Calculated properties

According to HSE06 hybrid DFT, the (Ta<sub>Hf</sub> + H<sub>i</sub>) complex in m-hafnium oxide (total spin moment of 1 μB in the -1 charge state and 2 μB in the -2 charge state, with a metastable structure in the -1 charge state) (remark: the pair isn't bound at some charges) has a mass-weighted displacement ΔQ between the charge states (-1/-2) of 1.82 amu^½ Å and a largest displacement of an atom between the charge states (-1/-2) of 0.15 Å.
At the HISS level, the Zr<sub>Ga</sub> defect in zinc-blende gallium arsenide (net spin moment: 0 μB for charge +1, 1 μB for charge 0) shows a mass-weighted displacement ΔQ between the charge states (+1/0) of 1.35 amu^½ Å and a largest displacement of an atom between the charge states (+1/0) of 0.04 Å.